DFT results

Task: estimate the PBEsol result for AlN (F-43m) (strained +1.5% in shear between [110] and [001]) (remark: doubtful).
Answer: conduction-band effective mass 0.37 m_e

Task: estimate the vdW-DF result for GeO4Zr (I4_1/a) (strained +6.75% in shear between [100] and [001]) (remark: doubtful).
Answer: conduction-band effective mass 1.00 m_e

Task: estimate the LDA result for CoSiV (F-43m).
Answer: conduction-band effective mass 0.31 m_e

Q: What does SCAN give for AlCsHgP2 (C2/m)?
A: The conduction-band effective mass is 0.24 m_e.

Task: estimate the PBEsol result for cubic perovskite BaO3Ti (P = 4 GPa).
Answer: conduction-band effective mass 0.54 m_e
Experiment gives BaO3Ti (P4mm) at ambient pressure an electron mass of 6.5 m_e.

Task: estimate the HSE06 result for Ca2AlTaO6 (Fm-3m) (on the lattice of Sr2AlTaO6).
Answer: conduction-band effective mass 0.80 m_e

Q: What does r2SCAN give for Ca2GaNbO6 (I4/m) (remark: doubtful)?
A: The conduction-band effective mass is 2.19 m_e.

Q: What does PBEsol give for GaAlP2 (P3m1) (+2% biaxial strain in the (0001) plane)?
A: The conduction-band effective mass is 0.15 m_e.

Task: estimate the r2SCAN result for AsLaO4 (I4_1/amd) (constrained to the LaVO4 lattice).
Answer: conduction-band effective mass 0.57 m_e

Task: estimate the r²SCAN+D4 result for C14H8S2 (P2_1/c) (P = 8 GPa).
Answer: conduction-band effective mass 1.15 m_e

Task: estimate the r2SCAN result for AsKSn (P6_3mc) ((10-10) biaxial strain, ε = -2%).
Answer: conduction-band effective mass 0.11 m_e

Q: What does r2SCAN give for As2O8PbTi (C2/m) ((010) biaxial strain, ε = +1.5%)?
A: The conduction-band effective mass is 1.30 m_e.

Task: estimate the PBEsol result for Ag2S4SiZn (I-4) (-4.5% biaxial (001) strain at constant perpendicular cell length).
Answer: conduction-band effective mass 0.21 m_e

Q: What does r2SCAN give for O7Sr2V2 (Cmcm)?
A: The conduction-band effective mass is 1.10 m_e.

Q: What does PBEsol give for C4H10 (P21/c) (at 2 GPa)?
A: The conduction-band effective mass is 1.82 m_e.

Task: estimate the r2SCAN result for Al5PAs2Sb2 (I-4m2) (on the lattice of Ga5PAs2Sb2).
Answer: conduction-band effective mass 0.24 m_e